DFT results

Compound	System	Functional	Remark	Result
N vacancy near the interface of SiO2 on Si3N4 (model 2)	2.2 Å into the amorphous Si3N4 from interface 2, at a site bonded to 3 Si	hybrid DFT (HSE06)	one site in one model; the glass itself may hold the carrier; the defect moves or rebonds away from this site; this method missed its lab check; includes rebonding	mass-weighted distortion ΔQ (-1/-3) 11.6 amu^½ Å
bromellite (beryllium monoxide)	H in an interstitial position (H_i), net spin 0 μB at charge +1 and 1 μB at charge 0, in a metastable form at charge 0	DD-r2SCAN	one charge is never the lowest (negative U)	total mass-weighted distortion ΔQ (+1/0) 2.01 amu^½ Å; largest atom displacement on changing charge state, +1/0 0.40 Å